Task: estimate the r²SCAN result for C3TiV2 (space group P-3m1, #164).
Answer: mean atomic volume 9.3 A^3/atom

Q: What does r²SCAN give for GeO8ThZr2 (space group C2, #5)?
A: The mean atomic volume is 12.3 A^3/atom.

Q: What does HSE06 give for Ba3Br2SnTe4 (space group Cmc2_1, #36)?
A: The calculated bandgap energy is 1.83 eV.

Task: estimate the strained cells' stresses (r²SCAN) result for half-Heusler CoSnV (space group F-43m, #216) (temperature: 300, bands: hse06, carriers: holes, doping: 19).
Answer: longitudinal modulus used as AMSET input 248 GPa

Task: estimate the r²SCAN+rVV10 result for the (01-13) surface of BeGe4Te5 (space group P3m1) (remark: perhaps lowered by a distortion).
Answer: surface formation energy 0.40 J/m2

Task: estimate the Boltzmann equation in r²SCAN+rVV10 result for LaSeTeTl (space group F-43m, #216) (temperature: 300).
Answer: average κL at 300 K (BTE, r2SCAN) 0.90 W/(m K), smallest eigenvalue of the κL tensor at 300 K (r2SCAN-BTE) 0.90 W/(m K), max/min LTC anisotropy at 300 K (DFT-r2SCAN + BTE) 1.00, mean fractional phonon linewidth at T = 300 K from r²SCAN Boltzmann transport calculations 2.92 % and off-diagonal share of the lattice thermal conductivity at 300 K from r2SCAN Boltzmann transport 13.53 %

Q: What does HISS give for orthorhombic ZnGeN2 (space group Pna21)?
A: The calculated Eg (HISS) is 4.11 eV and the offset of the lowest direct gap above the band gap calculated with HISS is 0.00 eV.
Experiment gives it a band gap of 3.3 eV (orthorhombic, direct).

Q: What does r²SCAN give for V2O5 (space group P4/n) (temperature: 900, carriers: electrons, doping: 19)?
A: The AMSET n-type PF_best/PF_worst at 900 K and the optimal doping for the best axis is 202.3, the peak dimensionless figure of merit for electron carriers at 900 K with an assumed phonon thermal conductivity κph is 0.39, the electron DP constant is 1.4 eV and the ε∞ (AMSET input) is 5.6.